DFT results

Crystal & Symmetry & System & Functional & Remark & Result \\
\hline
orthorhombic (Pca2_1) HfO2(001) ferroelectric capacitor with Ta-terminated TaC(111) electrodes at zero bias & - & 8 cation planes thick, rock-salt TaC strained to fit the film, abrupt single-domain model, polarization counted from cubic fluorite & RPBE on r2SCAN+rVV10 geometries & the same calculation in r2SCAN+rVV10 missed its lab check; includes any change in the interface's bonding & ferroelectric modulation of the electron barrier height (polarisation away from minus towards the electrode) -0.60 eV \\
two Sc atoms substituting for Al, paired, at the 180° domain wall on (10-10) in wurtzite AlN & - & the zigzag inversion boundary IDB*, charge 0, defect at (0.333, 0.667, 0) and (-0.667, -0.333, 0) of the non-polar parent's cell, one defect per 93 Å² of wall & PBEsol on r2SCAN+rVV10 geometries & not checked against measurements & defect-to-DW binding energy (positive means attraction) 0.073 eV; magnitude of the energy change of the defect from one domain to the other 0.000 eV \\
bare W(110) surface & - & ordered monolayer of the thiol C11H24OS (R-SH → RS* + ½ H2, R = 11-hydroxyundecyl), 4.72 molecules per nm², 1 per cell & optB88-vdW on rev-vdW-DF2 geometries & not checked against measurements; noisy by about 0.05 eV & bare-substrate work function 5.07 eV \\
one oxygen atom introduced into the amorphous W2C structure & - & mean over cells, at the highest saddle of the easiest endless path & r2SCAN meta-GGA & a learned potential made the glass & distance from O to the nearest host atom 1.94 Å; coordination number of O 4.3 \\
gas-phase dissociation Si(CH2Ph)Cl3 → Si(CH2Ph)Cl2 + Cl & - & - & ωB97M-V//ωB97X-D3(BJ) & not checked against measurements & BDE at 0 K 4.87 eV \\
Si & No. 227 & Pd interstitial at the (111) coherent twin boundary, charge 0 & PBEsol on rescaled r2SCAN geometries (VASP) & not checked against measurements & minimum segregation energy over the fault sites (E_seg < 0 when bound) 0.009 eV \\
Σ5 (001) twist grain boundary in fcc Ir & - & - & DFT (PBEsol) & the same calculation in r2SCAN missed its lab check & grain boundary formation energy 1.477 J/m² \\
cleavage of hydrogen from surface-bound Si3H8, with SiH3SiH2SiH2 and H both staying adsorbed, on Mo3Si(110) terminated by silicon & - & - & r2SCAN+rVV10//rev-vdW-DF2 & not checked against measurements; an adsorbate has partly split & reaction energy with each species adsorbed separately -0.14 eV \\
gas-phase abstraction Co(tmeda)Cl2 + H → Co(CH3N(CH3)CH2CHN(CH3)CH3)Cl2 + H2 & - & tmeda: tetramethylethylenediamine & transition-state theory with Eckart tunneling on PW6B95-D3(BJ)//ωB97X-D3(BJ) & not checked against measurements; spin-contaminated; part of the path wasn't followed, so the barrier may be higher & decadic logarithm of the reaction rate constant in cm³ per molecule per second at 100 °C in the high-pressure limit -13.5; decadic logarithm of the reaction rate constant in cm³ per molecule per second at 200 °C in the high-pressure limit -12.9; decadic logarithm of the reaction rate constant in cm³ per molecule per second at 300 °C in the high-pressure limit -12.5; decadic logarithm of the reaction rate constant in cm³ per molecule per second at 400 °C in the high-pressure limit -12.2 \\
α-AlF3(01-12) decorated with a single added AlF3 unit & - & ligand transfer F* + SiCl3(CH3) → Cl* + SiFCl2(CH3), which hands Cl to the added Al atom (originally bonded to 5 F), 1.92 nm² cell & RPBE//r2SCAN+rVV10 & r2SCAN+rVV10 missed its lab check on barriers; a lower path may exist; the barrier may be largely the molecule's release from another site & intrinsic activation energy (relative to the adsorbed reactant) 1.08 eV; apparent activation barrier relative to the separated reactants 1.39 eV; activation energy of the reverse reaction, measured from the adsorbed products 1.60 eV; overall activation barrier including product desorption (maximum energy increase from any state to a subsequent one) 1.39 eV \\
HfF4 (bulk) & C2/c & etch reaction HfF4(s) + 2 H(Me2amd)(g) → HfF2(Me2amd)2(g) + 2 HF(g) (Me2amd = N,N'-dimethylacetamidinate) & r2SCAN+rVV10 & - & overall reaction energy, normalised to the number of atoms removed 3.37 eV \\
aluminum- and cerium-doped Pca2_1 HfO2 with the two dopants on 6.25% and 3.12% of the cation sites respectively and 1.56% of the O sites vacant for charge compensation & - & stress-free, one quasi-random Hf29Al2CeO63 cell, uniform polarization reversal with the polar and spacer layers swapping roles & r2SCAN+rVV10 & - & mean anion–cation relative displacement 0.502 Å; effective charge of an anion over its travel -1.94 e \\